compound  system  method  remark  r_min(P–Sc), charge state q = -3 [Å]
bixbyite scandium sesquioxide  P_i defect  hybrid DFT (HSE06)  the guest may have taken a host atom's site  2.27